Simulation summary

MnBe2P2 in P42/nmc was studied in HSE06, where its calculated band gap Eg equals 1.5 eV.
Within r2SCAN, Ni2Cu5Sn4Sb4 in Cm is found to have a volume per atom of 19 Å3/atom.
Within PBEsol, YGe15Si2 in P-3m1 is found to have a volume per atom of 22 Å3/atom.
Within HSE06, Ca15Mg6Sb4As2S12 in C2/m is found to have a calculated Eg (with SOC) of 1.28 eV.
Within r2SCAN+rVV10, the (11-20) surface plane of NaGaSnP2 in R3m is found to have an IP of 4.4 eV.
Within r2SCAN+rVV10, the (102) surface plane of In3BiTe in P21/m is found to have a specific surface energy of 0.4 J/m^2.
The (010) surface plane of CuGeAsTe in Pmn21 (slab: large) was studied in r2SCAN, where its H adsorption energy (r2SCAN) equals 0.68 eV.
ordered Sn0.5Ge0.5S2 in Pban was studied in r2SCAN+rVV10, where its net magnetic moment μ equals 0.0 Bohr magnetons per atom.
Within r2SCAN+rVV10, Ca9CdSiAs10 in P-6 is found to have a mass density of 3.53 g/cc, a decomposition energy ΔEd (compound minus competing phases) of 462 meV per atom, a cohesive energy Ec of 3.40 eV per atom and a DOS at EF of 0.18 per eV per atom.
Within r2SCAN+rVV10, bismuth arsenide in R3 is found to have a calculated band gap Eg of 0.0 eV.
YPu2 in P6/mmm was studied in r2SCAN, where its DOS at EF equals 1.28 per eV per atom.
CsLiBa2TiNb2O10 in P4/nmm was studied in r2SCAN, where its enthalpy of formation equals -3.0 eV per atom.
LiNiSn in P63/mmc was studied in r2SCAN, where its shear elastic modulus equals 36 GPa and its Young's modulus (Y) equals 96 GPa.
GdVSb17As5S36 in P1 was studied in r2SCAN+rVV10, where its enthalpy of formation equals -0.4 eV per atom.
LiZnBe2AlS5 in Cmc21 was studied in r2SCAN+rVV10, where its volume per atom equals 17 Å3/atom.
Within r2SCAN, the (0001) surface plane of Ni2Pt7 in P-31m is found to have a vacuum work function of 5.3 eV.